Simulation summary

Within r2SCAN meta-GGA, a neutral N vacancy in FeN (F-43m) (N-rich) is found to have a formation energy of 1.9 eV.
In-site Zr in epsilon-diindium trisulfide was studied in DD-RSH-CAM (remark: further charges may be stable), where its transition level above valence band (+1/0) equals 1.57 eV and its transition level below conduction band (+1/0) equals 0.00 eV.
Within r2SCAN+rVV10 with HSE06 band edges, orthorhombic chromic anhydride (CrO₃) (Ama2, no. 40) (remark: only lower bounds) is found to have a p type limit above valence band of 1.00 eV and a n type limit below conduction band of -0.23 eV.
Within r2SCAN with HSE06 band edges, Fe on Zn's site in BaZn(BO3)F (P-6) (in the growth that favours it most) is found to have a formation energy with Fermi level in mid gap of 0.28 eV.
Within r2SCAN+U, the (100) surface of MnRh2O4 (Fd-3m) (ending in half a plane of Mn over 2 O) is found to have a mean surface energy of 1.74 J/m², a filled surface states above valence top of 0.56 eV, an empty surface states below conduction bottom of 0.30 eV and a mean tensile surface stress averaged over directions of -0.1 N/m.
Within r2SCAN with HSE06 band edges, F-site S in rhombohedral gallium(III) fluoride (in the growth that favours it most) (remark: further charges may be stable) is found to have a formation energy with Fermi level in mid gap of 2.40 eV.
The (010) face of monoclinic gallium aluminum sulfide (GaAlS₃) (Cc, no. 9) (GaAlS₃ termination above GaAlS₃, from the bulk band edges) was studied in HSE06 hybrid DFT, where its ionization potential equals 6.8 eV.
Within r2SCAN meta-GGA, the (10-11) surface of MgRh6As4 (P-6m2) (ending in half a plane of Rh over Mg and, on the other side, ending in half a plane of Rh over As) is found to have a mean surface energy of 1.28 J/m² and a mean tensile surface stress averaged over directions of 1.1 N/m.
The (103) face of tetragonal LaTiNbIr₂ intermetallic (I4̄m2, no. 119) (Ti termination above Ir and, on the other side, Nb termination above Ir) was studied in r2SCAN meta-GGA, where its mean surface energy equals 1.78 J/m² and its mean tensile surface stress averaged over directions equals 2.3 N/m.
The (210) surface of pyrite-type MnTe2 (Pa-3) (ending in half a plane of Mn over Te) was studied in r2SCAN+rVV10, where its work function equals 5.3 eV.
A Zn vacancy defect in monoclinic yttrium zinc oxide (Y₂ZnO₄) (C2/m, no. 12) was studied in r2SCAN with HSE06 band edges, where its zero phonon line (electron capture at charge -1) equals 2.96 eV, its relaxation energy (electron capture at charge -1) equals 1.19 eV, its mean phonon energy (electron capture at charge -1) equals 45 meV, its lower bound on the Huang Rhys factor (electron capture at charge -1) equals 26.2, its classical barrier to nonradiative capture (electron capture at charge -1) equals 0.66 eV and its emission peak if radiative (electron capture at charge -1) equals 1.78 eV.
The (001) face of tetragonal Er₅Au₂Bi intermetallic (I4/mcm, no. 140) (Bi termination above 2 Er) was studied in r2SCAN meta-GGA, where its work function equals 4.4 eV.
Within r2SCAN meta-GGA, rhombohedral Ba₂MgC₆O₆N₆ (R3̄, no. 148) is found to have an energy above hull of 2 meV/atom, a cohesive energy of 5.95 eV/atom and a density of 3.83 g/cm³.
Within r2SCAN meta-GGA, a neutral Ca vacancy defect in orthorhombic calcium scandium oxide (CaSc₂O₄) (Pnma, no. 62) (Ca-rich) is found to have a formation energy of 8.8 eV.
A randomly mixed alloy of HfₓZr₁₋ₓS₂ (x = 0.114) (P3̄m1, no. 164) was studied in HSE06 hybrid DFT, where its gaps to the conduction edge at other points (M) equals 1.84 eV and its gaps to the conduction edge at other points (near k = (0, 0.29, 0.26)) equals 2.03 eV.
Within r2SCAN meta-GGA, the (001) face of tetragonal erbium platinum silicide (ErPt₂Si₂) (P4/nmm, no. 129) (Er termination above Pt) is found to have a work function of 3.1 eV.
A neutral Cu vacancy defect in tetragonal ZrCu₁₂ intermetallic (I4/mmm, no. 139) (site 8f at 0.25 0.25 0.25, Cu-rich) was studied in r2SCAN meta-GGA, where its formation energy equals 0.9 eV.
Within r2SCAN meta-GGA, the (001) surface of HfZrO4 (P-1) (ending in O over O and Zr, from the bulk band edges) is found to have an ionization potential of 7.5 eV.
Within r2SCAN+U, the tetragonal AlCrSbO₆ (110) surface (P4₂nm, no. 102) (3 O termination above Al₂Cr₂Sb₂O₆, from the bulk band edges) is found to have an electron affinity of 6.5 eV.
Within r2SCAN+rVV10, AcSbOSe2 (P4/nmm) is found to have a calculated layer band gap of 0.23 eV and a calculated layer band gap with spin-orbit coupling of 0.10 eV.
Within r2SCAN meta-GGA, a pair made of O-site N and Hf-site Si in o-hafnium(IV) oxide (Pca2₁, no. 29) is found to have a transition level above valence band (+3/+1) of 1.30 eV and a transition level above valence band (+1/-1) of 1.47 eV.
Within HSE06 hybrid DFT, a pair made of In-site Si and As-site Te in CuAu-type InGaAs₂ (an ordered alloy) is found to have a binding energy (positive if they attract) (Si_In(+1) + Te_As(+1) → Si_In–Te_As(+2)) of -0.44 eV.
The (1-10) surface of C8H18Cu3N12O6S2 (P-1) (ending in H (out of HN) over half a plane of H, N (out of HN) and H) was studied in r2SCAN+rVV10, where its surface energy equals 0.1 J/m2.
Within r2SCAN meta-GGA, the (100) surface of Tb5Tl3 (I4/mcm) (ending in Tb over Tl) is found to have a surface energy of 1.2 J/m2.